DFT results

| formula | case | theory | density of electronic states g(E) within roughly 0.2 eV on either side of the Fermi level [states/eV per atom] | avg. Fermi velocity vF [10⁵ m/s] | spin polarization P close to the Fermi level [%] | largest atomic spin magnetic moment [Bohr magnetons] |
|---|---|---|---|---|---|---|
| CsCl-type RhGd | at 4 GPa | PBE | 0.615 | 4.345 | -5.42 | 6.805 |